Simulation summary

At the PBEsol+DMFT level, NiTe (nickel(II) telluride) (space group R-3m) (+1% uniaxial strain along [1-100]) shows a computed band gap E_g of 0.00 eV.
According to evGW0@r2SCAN, ordered Mg0.5Cd0.5HOCl (space group P3m1) has a computed band gap E_g of 5.62 eV.